## RhPd2, (0001)-oriented slab, ~14 Å thick ({111} of the parent cubic lattice), outermost Pd replaced by Ni
r²SCAN+rVV10 results
density of states within about 0.2 eV of the Fermi level: 1.067 states/eV per atom
spin polarisation near the Fermi level: -58.01 %
largest spin moment on one atom: 1.118 μB

## pyrite-type rhodium ditelluride, iodine incorporated on the tellurium sublattice, substituted fraction x = 1/16
SCAN results
density of states within about 0.4 eV of the Fermi level: 0.594 states/eV per atom

## aluminium antimonide (AlSb) [F-43m]
DFT-PBEsol results
shear modulus (Hill average): 28.80 GPa
Young's modulus (Hill average): 73.35 GPa
elastic constant C11: 80.58 GPa
elastic constant C12: 40.62 GPa
elastic constant C44: 36.80 GPa
experiment: shear modulus = 33 GPa (polycrystal, 298 K), Young's modulus = 83 GPa (polycrystal, 298 K), C11 = 89.39 GPa (sphalerite, 300 K, ultrasonic wave propagation), C12 = 44.27 GPa (single crystal, 300 K), C44 = 41.55 GPa (sphalerite, 300 K, ultrasonic wave propagation)

## (010) YInB2N4 surface [Cm], d_slab = 5.8 Å
DFT-PBEsol results
electron affinity: 3.43 eV

## indium mononitride (InN) [I4/mmm], at a (001) biaxial strain of -0.75%
DFT-PBE results
lattice constant a: 3.304 Å
lattice constant c: 4.741 Å

## ZnInAlS4 [R3m]
PET-MAD-S 1.6 (machine-learned potential) results
formation energy: -0.96 eV/atom

## ordered SrZr0.5Ti0.5O3 [Fm-3m]
rigid-ion Morse (force field) results
volume: 13.1 Å³/atom

## (11-20) ordered Cs0.5Rb0.5I surface [R-3m], d_slab = 8.1 Å
DFT-PBE results
ionization potential: 5.01 eV